DFT results

When TaHf (Pm-3m) (-2.25% biaxial strain in (001), no Poisson relaxation) is calculated with PET-OMAD-S (machine-learned potential) (remark: without LO-TO splitting), the top optical phonon is 155 cm-1.